Simulation summary

MoS<sub>4</sub>Se<sub>4</sub>W<sub>3</sub> (0001) (P-6m2) (terminated by S over W, S, Se and Mo, from the bulk band edges) was studied in hybrid DFT (HSE06), where its VBM depth below vacuum equals 5.39 eV.

Within r2SCAN with HSE06 band edges, a tellurium vacancy in scandium tellurate (Sc<sub>2</sub>TeO<sub>6</sub>) (P4<sub>2</sub>/mnm) is found to have a N<sub>unpaired</sub> (q = -4) of 0.00 and a N<sub>unpaired</sub> (q = -6) of 0.00.

Within hybrid DFT (HSE06), the (210) surface of Mg4(CN2)N2 (Pnma) (ending in Mg over 2 N, from the bulk band edges) is found to have an electron affinity (EA) of 1.43 eV.

A dilute B solute on Si's site in Zr2TaRu5Si2 (P4/mbm) was studied in DFT (r2SCAN) (remark: with a chemical potential of -1.73 eV for the replaced atom), where its solution energy relative to the elemental solute equals -1.51 eV.